First-principles data

Calculations on Ta in an interstitial position in w-AlN with r²SCAN yield a nearest-neighbour Ta–N distance, charge state +5 of 1.96 Å, a nearest-neighbour Ta–N distance, charge state +3 of 2.08 Å, a nearest-neighbour Ta–N distance, charge state 0 of 2.27 Å and a nearest-neighbour Ta–N distance, charge state -1 of 2.01 Å.